First-principles data

Q: What does r²SCAN+rVV10 give for GaGeAsS (P3m1)?
A: The gallium phonon band centre is 170 cm^-1, the germanium phonon band centre is 198 cm^-1, the arsenic phonon band centre is 175 cm^-1 and the sulfur phonon band centre is 247 cm^-1.

Q: What does DFT-r2SCAN give for perovskite YRuO3?
A: The yttrium phonon band centre is 176 cm^-1, the ruthenium phonon band centre is 234 cm^-1 and the oxygen phonon band centre is 442 cm^-1.

Q: What does DFT-r2SCAN give for rock-salt lithium chloride (Fm-3m)?
A: The lithium phonon band centre is 240 cm^-1 and the chlorine phonon band centre is 150 cm^-1.

Task: estimate the DFT-r2SCAN result for SrGaSn (P63/mmc).
Answer: strontium phonon band centre 106 cm^-1, gallium phonon band centre 136 cm^-1 and tin phonon band centre 107 cm^-1

Task: estimate the DFT-r2SCAN result for CaCuP (P63/mmc).
Answer: DOS-weighted average phonon frequency ω_av 195 cm^-1, Debye temp. (from avg. phonon frequency) 374 K, width of the largest phonon bandgap 16 cm^-1, zero-point vibrational energy 36.2 meV atom⁻¹ and specific heat capacity at constant volume c_V (T = 298 K) 0.512 J g⁻¹ K⁻¹

Task: estimate the r²SCAN+rVV10 result for RhSb3S8 (R-3m).
Answer: rhodium phonon band centre 194 cm^-1, antimony phonon band centre 131 cm^-1 and sulfur phonon band centre 223 cm^-1

Task: estimate the DFT-r2SCAN result for Zr6N (P-31m).
Answer: zirconium phonon band centre 151 cm^-1 and nitrogen phonon band centre 455 cm^-1

Q: What does DFT-r2SCAN give for Bi2MgS4 (C2/m)?
A: The bismuth phonon band centre is 78 cm^-1, the magnesium phonon band centre is 209 cm^-1 and the sulfur phonon band centre is 213 cm^-1.